Calculated properties

Calculations on the band of the bend of CH bonded to two C and Ru (the 6th highest in wavenumber of 7 such; 3 modes per cell) at the reacting site after the step C5H5* → C5H4* + H* (earlier: Cp is adsorbed alone) on uncovered (0001) face of ruthenium (lateral cell size 1.0 nm²) with r2SCAN+rVV10 (remark: such values missed their lab check in r2SCAN+rVV10; the product may have lower forms) yield a harmonic vibrational frequency of the band's lowest mode of 749 cm^-1 and a maximum harmonic wavenumber among the band's modes of 793 cm^-1. Calculations on N on O's site in HfO2 in Pca21 (on the O site with 3 Hf neighbours at a mean 2.10 Å, net spin 1 μB at charge +2 and 0 μB at charge +1, in a metastable form at charge +2) with HSE06 yield a charge-state transition level (2+/1+) referenced to the VBM of 1.53 eV and a charge-state transition level (2+/1+) under the CBM of 4.56 eV. Calculations on the (B_In–Hᵢ) defect complex in cubic InP in F-43m (charge -1, atom: P with 1 B at 2.05 Å and 3 In at 2.57 to 2.60 Å, 2.0 Å from the defect) with r2SCAN yield a ground-state q_Bader(P) of -0.73 e and a change in P Bader charge relative to the perfect crystal of 0.09 e. With HISS, we obtain for Co_Ti in rutile TiO₂ (net magnetization 1 μB (q = 0), 2 μB (q = -1), metastable geometry for q = -1) (remark: the same atoms are lower as another defect; a lower electronic state was found; depends on the cell's size; such values missed their lab check) a vertical emission energy for radiative capture of an electron by the defect in charge state 0 of 2.07 eV. Calculations on the O atom (of those within 4 Å) whose 1s level changes most at an O vacancy (charge +2) in amorphous In-Ga-Zn oxide (In:Ga:Zn = 1:1:2) with LAK with a full core hole on r2SCAN geometries (remark: such values missed their lab check; a learned potential made the glass; some sites aren't minima in HSE06; most sites include a lasting rearrangement of the glass) yield an O K-edge XAS onset shift vs. the same atom without the defect (mean of the 3 sites with 2 In and 2 Zn nearest neighbors) of -0.01 eV, a mean O K-edge threshold shift with respect to the defect-free structure at the same site, 3 sites bonded to 1 In, 1 Ga and 1 Zn of -0.55 eV, a mean O K-edge threshold shift with respect to the defect-free structure at the same site, 5 sites bonded to 1 In, 1 Ga and 2 Zn of -0.27 eV, a change in centroid energy of an atom's O K-edge absorption on introducing the defect, average of 35 sites of -0.04 eV, a shift of the intensity-weighted mean energy of the oxygen K-edge absorption from the same atom's defect-free value, minimum over 35 sites of -0.66 eV and an O K-edge XANES centroid shift vs. the same atom without the defect (max of 35 sites) of 0.60 eV. With r2SCAN with HSE06 band edges, we obtain for Pt_Zr in ZrHfO₄ in P-1 (chemically ordered alloy) (remark: spin-orbit coupling matters here, and is left out; less sure for a partly filled d or f shell; the host's gap may be too narrow) a charge-state transition level (1+/0) referenced to the VBM of 0.99 eV, a charge-state transition level (1+/0) under the CBM of 4.39 eV, a charge-state transition level (0/2-) referenced to the VBM of 2.94 eV and a charge-state transition level (0/2-) under the CBM of 2.44 eV. Calculations on the transition state of the gas-phase protolysis Rh(Me-amd)(CO)2 + N2H4 → Rh(NH2NH)(CO)2 + HMe-amd (singlet path; HMe-amd: N,N'-dimethylacetamidine, Me-amd: N,N'-dimethylacetamidinate) with ωB97X-D3(BJ) yield an incipient H–N bond distance of 1.26 Å and a Mayer bond order of the incipient H···N bond of 0.49. Calculations on a short-circuited Nb(110)/wurtzite GaN(0001)/Nb(110) capacitor (8 cation planes thick, bcc Nb strained to fit the film, single domain, planes counted from the interface that the polarization points away from) with r2SCAN+rVV10 (remark: not checked against measurements; an electrode reconstructed; an interface reacted) yield an out-of-plane component of the cation–anion relative polar displacement for cation layer 1 of 1.67 Å, an out-of-plane component of the cation–anion relative polar displacement for cation layer 2 of 0.64 Å, an out-of-plane component of the cation–anion relative polar displacement for cation layer 3 of 0.65 Å, an out-of-plane component of the cation–anion relative polar displacement for cation layer 4 of 0.65 Å, an out-of-plane component of the cation–anion relative polar displacement for cation layer 5 of 0.65 Å and an out-of-plane component of the cation–anion relative polar displacement for cation layer 6 of 0.65 Å. With HISS + one-dimensional multiphonon theory with HSE06 coupling, we obtain for the (Fe_Ga–In_Ga) defect complex in wurtzite GaN (net magnetization 5 μB (q = 0), 4 μB (q = -1), metastable geometry for q = -1) (remark: such values missed their lab check badly, and real capture can be far faster) a direct MPE electron capture cross section at 300 K (initial charge 0) of 1.2e-18 cm². With RPBE on r2SCAN geometries, we obtain for Pt impurity in tetragonal Ta₄N₅ in I4/m (Δμ_i ≤ 0 and vacancy E_f ≥ 0 as the only bounds on the rich limits, no limits from other compounds) (remark: not checked against measurements) an activation energy for interstitial diffusion at equilibrium under Ta-rich conditions, referenced to the most stable site of 6.95 eV and an activation energy for interstitial diffusion at equilibrium under N-rich conditions, referenced to the most stable site of 5.53 eV. With r2SCAN+rVV10, we obtain for Pca2₁ ZrO₂ with 6.25% Sn on the cation sites (lattice-matched to the polar phase's (001) plane under +2% biaxial strain, own minimum-energy orientation, cation disorder from a single Zr₃₀Sn₂O₆₄ SQS) an average AIM (Bader) charge of Sn of 2.58 e, an average AIM (Bader) charge of Zr of 2.69 e and an average AIM (Bader) charge of O of -1.34 e. With CCSD(T)//ωB97X-D3(BJ), we obtain for the gas-phase dissociative ionization e⁻ + GaMe2(iBu) → GaMe2 + iBu⁺ (rearranged) + 2 e⁻ (remark: not checked against measurements) a thermochemical onset at 0 K of 9.77 eV. Calculations on the reaction CO2* → CO* + O* on Rh(211) precovered with 9.4 CO per nm² (1.07 nm² cell) with RPBE//rev-vdW-DF2 yield an E_a,rev (from separately adsorbed products) of 0.92 eV and a TS energy vs. gas-phase reactant of 2.52 eV. With HSE06 on r2SCAN geometries, we obtain for an In atom (with a share of the trapped electrons; neighbours O at 2.12, 2.12 and 2.18 Å; nearest metal In at 2.85 Å; 3.11 Å from the defect) at interstitial H (charge -1; as a hydroxyl; nearest metals Zn at 2.4 Å, In at 2.5 Å, Zn at 2.6 Å, In at 2.8 Å and In at 3.1 Å) in amorphous In-Zn-O with In:Zn = 2:1 (remark: such values missed their lab check, which had only other elements; a learned potential made the glass; metals trap two of the electrons, and in HSE06 such forms are almost never as stable as charge +1; includes a lasting rearrangement of the glass) a ¹¹⁵In NMR quadrupolar coupling parameter C_Q of 267 MHz and an electric field gradient asymmetry parameter of 0.47. Calculations on the (Mg_Si–P_Si) defect complex in α-quartz SiO₂ in P3₂21 (net magnetization 1 μB (q = -2), 0 μB (q = -3)) with HISS (remark: one charge is never the lowest (negative U); the pair isn't bound at some charges; an unsure charge correction; one vibration describes it poorly; such barriers missed their lab check, and real ones can be far lower) yield a classical electron-capture energy barrier from the crossing of the configuration-coordinate curves, initial charge -2 of 0.50 eV, an E_b (Marcus), electron capture, q = -2 of 0.20 eV and a Marcus hole-capture barrier, q = -3 of 1.57 eV. Calculations on Sc on the Si site neighboring vanadium on the Si site in 4H-SiC in P6₃mc (kk configuration on Si sites, total magnetic moment 0 μ_B for q = 0 and 1 μ_B for q = -1, metastable configuration for q = 0) with r2SCAN (remark: such barriers missed their lab check, and real ones can be far lower) yield a classical electron-capture energy barrier from the crossing of the configuration-coordinate curves, initial charge 0 of 0.57 eV, an E_b (Marcus), electron capture, q = 0 of 0.54 eV, a classical hole capture barrier at charge -1 from the configuration coordinate diagram of 1.15 eV and a Marcus hole-capture barrier, q = -1 of 1.06 eV.